| crystal | symmetry | system | method | remark | result |
|---|---|---|---|---|---|
| Sr2PdGa10 | I4/mmm | sodium substitutional on strontium, substituted fraction x = 1/4 | r2SCAN | - | DOS near E_F (about ±0.4 eV) 0.264 states/eV per atom |
| Ti2SiAs3 | P-4m2 | neutral As-on-Si antisite, 48-atom cell | HSE12s | - | DOS near E_F (about ±0.4 eV) 0.274 states/eV per atom |
| Fe13Ge3 | Pm-3m | molybdenum substitutional on germanium, substituted fraction x = 1/6 | r2SCAN+rVV10 | doubtful | DOS near E_F (about ±0.4 eV) 0.613 states/eV per atom; near-E_F spin polarization -37.72 %; total spin magnetic moment of the cell 64.68 μB; largest local spin magnetic moment μ_spin 2.885 μB |
| Sc2Ni5Cu5 | Pmmm | Hf substituting for Sc (next to 10 Cu and 8 Ni), 1 in 4 | r2SCAN | - | DOS near E_F (about ±0.4 eV) 0.697 states/eV per atom |
| V3Al2C | P4_132 | boron substitutional on carbon, 25% B substitution | HSE06 | - | DOS near E_F (about ±0.4 eV) 0.359 states/eV per atom |
| HfFeCo4 | F-43m | neutral cobalt on the hafnium site, 24-atom simulation cell | HSE06 | - | DOS near E_F (about ±0.4 eV) 0.369 states/eV per atom; near-E_F spin polarization -14.53 %; total spin magnetic moment of the cell 41.56 μB; largest local spin magnetic moment μ_spin 3.439 μB |
| NbWIr6 | P-6m2 | manganese substitutional on tungsten, substituted fraction x = 1/6 | PBEsol | - | DOS near E_F (about ±0.4 eV) 0.492 states/eV per atom; near-E_F spin polarization 11.74 %; total spin magnetic moment of the cell 3.045 μB; largest local spin magnetic moment μ_spin 3.034 μB |
| Co7Pd4Ni5 | Pmm2 | iridium substitutional on cobalt (site 5 of 7), 14.3% Ir substitution | r2SCAN | - | DOS near E_F (about ±0.4 eV) 1.017 states/eV per atom; near-E_F spin polarization -66.55 %; total spin magnetic moment of the cell 17.52 μB; largest local spin magnetic moment μ_spin 2.120 μB |
| Ir4Si5 | P2_1/m | antimony substitutional on iridium (next to 3 Ir and 7 Si), substituted fraction x = 1/16 | HSE06 | - | DOS near E_F (about ±0.4 eV) 0.148 states/eV per atom |
| Pt3Au | P4/mmm | indium substitutional on gold, 25% In substitution | MS0 | doubtful | DOS near E_F (about ±0.4 eV) 1.051 states/eV per atom |
| Ca3Ag2Al9 | C2/m | neutral Ca interstitial, 28-atom cell | PBEsol | - | DOS near E_F (about ±0.4 eV) 0.361 states/eV per atom |
| Ru2CoNi2Al5 | P4mm | - | r2SCAN | - | DOS near E_F (about ±0.4 eV) 0.398 states/eV per atom |
| ScPt5P | P4/mmm | - | optB88-vdW | - | DOS near E_F (about ±0.4 eV) 0.241 states/eV per atom |
| CrB-type YSi | - | - | PBEsol | - | DOS near E_F (about ±0.4 eV) 0.542 states/eV per atom |
| YCuSi | Pmmm | antimony substitutional on silicon, substituted fraction x = 1/8 | SOGGA | - | DOS near E_F (about ±0.4 eV) 0.505 states/eV per atom |
| Ti3Mn8Ga | P3m1 | vanadium substitutional on titanium (next to 1 Ga, 12 Mn and 3 Ti), substituted fraction x = 1/9 | r2SCAN | - | DOS near E_F (about ±0.4 eV) 1.045 states/eV per atom |
| BaZnGa | P6_3/mmc | - | LDA | - | DOS near E_F (about ±0.4 eV) 0.860 states/eV per atom |
| TaZrS4 | P2/m | - | HSE06+D3(BJ) | - | DOS near E_F (about ±0.4 eV) 0.304 states/eV per atom |
| Pd5Ag2Bi | C2/m | - | TM | - | DOS near E_F (about ±0.4 eV) 0.443 states/eV per atom |
| Rh2Ge | Pnma | - | r2SCAN | - | DOS near E_F (about ±0.4 eV) 0.677 states/eV per atom |
| LuAgSn | P31m | gallium substitutional on tin (next to 3 Ag and 6 Lu), substituted fraction x = 1/9 | r2SCAN | - | DOS near E_F (about ±0.4 eV) 0.226 states/eV per atom |
| L12 Fe3Ga | - | zinc substitutional on iron, substituted fraction x = 1/24 | HSE06 | - | DOS near E_F (about ±0.4 eV) 0.350 states/eV per atom; near-E_F spin polarization -28.77 %; total spin magnetic moment of the cell 60.28 μB; largest local spin magnetic moment μ_spin 2.884 μB |
| TaNi2Al3 | P4/mmm | - | r2SCAN | - | DOS near E_F (about ±0.4 eV) 0.380 states/eV per atom |
| PdTl6 | P4/mmm | - | vdW-DF3-opt2 | - | DOS near E_F (about ±0.4 eV) 0.476 states/eV per atom |